Calculated properties

DD-r2SCANH with spin-orbit coupling run on ZnBe3Te4 (space group I-42m) finished: lowest direct band-to-band transition energy minus band gap in DD-r2SCANH = 0.00 eV
DD-r2SCANH with spin-orbit coupling run on SrSiO2(OH)2 (space group Fdd2) finished: lowest direct band-to-band transition energy minus band gap in DD-r2SCANH = 0.00 eV